Computed values

## InAu2Sb (P21/m)
PET-OMat-S (machine-learned potential) results
bulk modulus: 71 GPa

## Sb2S3 (P21/m)
MACE-MPA-0 (machine-learned potential) results
bulk modulus: 20 GPa
expt.: Sb2S3 (Pnma): bulk modulus = 26.9 GPa

## InGa3SbAs3 (P3m1)
PET-OMat-S (machine-learned potential) results
bulk modulus: 51 GPa

## Hf4Pt3Pd (Pm)
r²SCAN results
bulk modulus: 182 GPa

## CoVAl (I4mm, tetragonal)
MACE-MPA-0 (machine-learned potential) results
bulk modulus: 163 GPa

## WCo2Zn (P4/mmm, tetragonal)
HSE06 results
bulk modulus: 229 GPa

## HfTaNb (P3m1, trigonal)
PBEsol results
bulk modulus: 160 GPa

## Ba2LuGaAu2Te6 (C2/m)
PET-OMat-S (machine-learned potential) results
bulk modulus: 33 GPa

## NaYIn2I6 (R3)
SevenNet-l3i5 (machine-learned potential) results
bulk modulus: 8 GPa

## Sr3SnS (Pm-3m, cubic)
r²SCAN results
bulk modulus: 35 GPa

## TaNb3As2Bi2 (Cm, monoclinic)
PET-MAD-S 1.6 (machine-learned potential) results
bulk modulus: 134 GPa

## Mg3AsCl3 (Pm, monoclinic)
PET-OMAD-S (machine-learned potential) results
bulk modulus: 18 GPa

## CdI2-type HfS2
rev-vdW-DF2 results
bulk modulus: 39 GPa
expt.: bulk modulus = 31.9 GPa

## CdTiN2 (I-42d, tetragonal)
PBEsol results
bulk modulus: 150 GPa

## RbBaAs (P-62m, hexagonal)
PBEsol results
bulk modulus: 25 GPa

## CoAu2SnIn (P3m1)
MACE-MPA-0 (machine-learned potential) results
bulk modulus: 80 GPa

## Li2NbF6 (P-31m, trigonal)
PBEsol results
bulk modulus: 60 GPa

## Sn3FeNi12 (P4/mmm, tetragonal)
MACE-MPA-0 (machine-learned potential) results
bulk modulus: 177 GPa

## Y2OsPt3Si4 (P-4m2, tetragonal)
SevenNet-l3i5 (machine-learned potential) results
bulk modulus: 168 GPa

## Ba6As3P (Cm, monoclinic)
PET-OMAD-S (machine-learned potential) results
bulk modulus: 32 GPa

## BaAgBi (P63/mmc, hexagonal)
r²SCAN results
bulk modulus: 38 GPa

## Ni3AuO (Pm-3m, cubic)
r²SCAN results
bulk modulus: 202 GPa

## CsKReBr6 (F-43m, cubic)
PET-OMat-S (machine-learned potential) results
remark: not the ground state
bulk modulus: 8 GPa

## AgCu2PSe4 (P-42m)
MACE-MPA-0 (machine-learned potential) results
bulk modulus: 16 GPa